Computed values

crystal  space group  method  bulk modulus K [GPa]  lab value
SrHfP2  R-3m  DFT (r2SCAN)  83  -
ordered Mg0.2Cd0.8O  R-3m  r2SCAN+rVV10  155  -
Pt2Ti4N3  P-3m1  DFT-PBEsol  257  -
Ta4SbS  Pmma  DFT (r2SCAN)  52  -
ScNiAs  F-43m  DFT (r2SCAN)  127  -
Sr3PdO4  P2/m  DFT (r2SCAN)  102  -
ScIrO3  R-3  DFT (r2SCAN)  217  -
Al2SbAs  Pmm2  r2SCAN+rVV10  65  -
α-Ti2Be17  -  DFT (r2SCAN)  131  -
CaPt8Cu18Ag4Zn  P4/mmm  DFT (r2SCAN)  162  -
Ta5Ge2Si  I4/mcm  DFT (r2SCAN)  216  -
Zr7Te12  P3m1  DFT (r2SCAN)  42  -
PtGaSe  P21/c  DFT (r2SCAN)  120  -
Hf8O15F2  P-1  DFT (r2SCAN)  166  -
Pb3TiO5  P2_1  DFT (r2SCAN)  25  -
Fe8TiO14  R3  r2SCAN+U  200  -
Ga6Te5Se  P-1  r2SCAN+rVV10  24  -
sodium bismuth sulfide (NaBiS2)  C2/m  r2SCAN+rVV10  51  -
AgAlSiTe4  I-4  r2SCAN+rVV10  35  -
NaGa2Hf2N5  P6_3mc  DFT (r2SCAN)  155  -
CaNi4Ga6  P-6m2  DFT (r2SCAN)  118  -
Pb2HfO6  P4_2/mnm  r2SCAN+rVV10  176  -
CsGaRhRuO6  C222_1  r2SCAN+rVV10  61  -
MnCoAl2  I4/mmm  DFT (r2SCAN)  140  -
Zr8Al  I4/mmm  DFT (r2SCAN)  94  -
rock-salt tin telluride  Fm-3m  r2SCAN+rVV10  47  bulk modulus = 42 GPa (NaCl type, mean cation polyhedral modulus, equals crystal's by symmetry)
LuAgSe2  Pnma  DFT (r2SCAN)  56  -
FeSn(BO3)2  R-3  r2SCAN+U  162  -
AgZnInSe3  Cm  r2SCAN+rVV10  58  -
PtRhTe3  P6_3mc  r2SCAN+rVV10  74  -
NaTaTe2  P6_3/mmc  r2SCAN+rVV10  55  -
Pd5BiS2  I4/mmm  r2SCAN+rVV10  55  -